{"formula": "elementary step AlH(CH3)2* ⟶ AlH(CH3)* + CH3* on Al3Ti(110) (Al termination) precovered with 3.6 N(CH3)2/nm²", "case": "1.4 nm² surface supercell", "xc": "rev-vdW-DF2", "remark": "this method missed its lab check on clean surfaces' barriers; the saddle has no imaginary mode on a rigid slab; the layer rearranges into a higher form than its reference, and a lower one may exist; it binds differently on the clean surface; the clean surface's value is doubtful", "transition-state destabilization relative to the clean surface, both energies referenced to the gas (positive = less stable) [eV]": 0.39}